Within PBE, Li2VNbO6 in R-3 is found to have an elastic Debye temperature of 743.8 K.